First-principles data

bare cubic TaN(100), recoil ejection of Ta from the surface, kick along the outward normal to the Ta atom, which has 5 Ta-N bonds to the surface and lies 0.35 Å below the highest atom, 0.77 nm² cell at 0 K, one trajectory after a recoil of 9.477 eV by r2SCAN molecular dynamics -> restoring force on Ta at 16.41 fs 2.85 eV/Å, restoring force on Ta at 36.06 fs 2.86 eV/Å, restoring force on Ta at 55.71 fs 4.62 eV/Å, restoring force on Ta at 78.17 fs 3.57 eV/Å, restoring force on Ta at 109.04 fs 1.76 eV/Å, restoring force on Ta at 151.15 fs 0.98 eV/Å